r2SCAN on HSE06 geometries run on zincite (OZn), Os substitutional on Zn (Os_Zn), charge +3, spin 1/2, about Cs symmetry, nucleus: Zn with 4 O at 1.95 to 2.08 Å, 3.43 Å from the atom with the most spin finished: CQ(⁶⁷Zn) = 14.7 MHz, atomic spin population (Voronoi partitioning) = 0.008 electrons